DFT results

With HSE06-D3(BJ)//r²SCAN+rVV10, we obtain for the reaction Si (adatom) + Al (top layer) → Si (top layer) + Al (adatom) (incorporation of an adatom) on bare AlAs(110) surface (periodic surface cell, 1.36 nm²) (remark: not checked against measurements) an incorporation energy (negative if favourable) of 0.00 eV.
Calculations on SiClI adsorbed on tetragonal MoSi₂(110) with mixed Mo/Si termination with rev-vdW-DF2 (remark: some starts fell apart, so it may be short-lived) yield a net Bader charge on the adsorbate of -0.32 e, a work function change on adsorption (one adsorbate per 1.25 nm²) of 0.30 eV and a highest harmonic wavenumber of the adsorbate of 488 cm-1.
Calculations on the etch step (*Si)SiF3 → *SiF + SiF2(g) (SiF2 leaving; once the site has reacted with 2 F2) on Si(110), with one F on each top Si atom (1.25 nm² cell) with HSE06-D3(BJ)//r²SCAN+rVV10 with a ωB97M-V cluster correction (remark: r2SCAN+rVV10 missed its lab check on barriers; may include the relief of strain in an etched pit) yield a reverse barrier (from the adsorbed products) of 0.84 eV.
Calculations on the surface reaction ScCp2Cl(ads) + AlCl₃(ads) → ScCp2(ads) + AlCl₄(ads) on Al/Sc-terminated Al₃Sc(111) with rev-vdW-DF2 (remark: further bonds break past the saddle) yield a Sc-Cl distance in the transition state (breaking bond) of 2.69 Å, a Cl-Al distance in the transition state (forming bond) of 2.94 Å, a magnitude of the transition state's imaginary frequency (rigid slab) of 50 cm-1, a net Bader charge on the adsorbate in the transition state of -1.15 e and a zero-point correction to the forward barrier of -0.03 eV.
With r2SCAN, we obtain for an O atom (bonded to 2 In, 1 Ga and 1 Zn; 3.48 Å from the defect) at an O vacancy holding one H (charge +1; as H on metal; the missing O was bonded to 3 In and 1 Ga; nearest metals Ga at 1.9 Å, In at 2.3 Å, In at 2.4 Å, In at 2.5 Å and In at 3.0 Å) in a-InGaZnO₄ at a low density of 5.53 g/cm³ (remark: not checked against measurements; a learned potential made the glass; without the cell's charged background, about 0.2 eV higher per unit of positive charge; with the core hole its sign may differ) an initial-state O 1s binding-energy shift (relative to its element's mean in the defect-free film) of 0.29 eV and an initial-state O 1s binding-energy shift (relative to the same atom without the defect) of -0.04 eV.
Calculations on a Si atom (bonded to 4 Si at 2.35 to 2.36 Å; 8.7 Å into the Si from the interface) in a stack of nitrided SiO₂ film on the Si(001) substrate with HSE06 (remark: one small model of the interface) yield an intrinsic-atomic-orbital (IAO) charge of Si (ground state) of 0.00 e.
Calculations on the gas-phase dissociative electron attachment e⁻ + InMe2(NHtBu) → InMe(NHtBu) + CH3⁻ with r²SCAN-D4//ωB97X-D3(BJ) (remark: not checked against measurements) yield a thermochemical threshold energy at 0 K of 2.57 eV.
Calculations on interstitial O near the interface of amorphous Al2O3 on amorphous InGaZnO4 (3.9 Å into the amorphous InGaZnO4 from interface 1, bonded to 1 Ga + 2 O at charge +2, bonded to 1 Ga + 2 In at charge -2) with HISS (remark: one site in one model; its depth differs with its charge; the same calculation in HSE06 missed its lab check) yield an effective correlation energy U (charge +1) of 0.63 eV and an effective correlation energy U (charge 0) of 0.40 eV.